compound; symmetry; functional; computed smallest direct gap [eV]
AlGaSe2; Pnma; TASK; 2.602